Computed values

TiNbMo₂S₈ (space group P-6m2)
functional: HSE06+D3(BJ)
average DOS within approximately ±0.4 eV of the Fermi level: 0.214 states/eV per atom

FeIn₂SnO₆ (space group R-3), no spin
functional: PBEsol+U
average DOS within approximately ±0.4 eV of the Fermi level: 0.426 states/eV per atom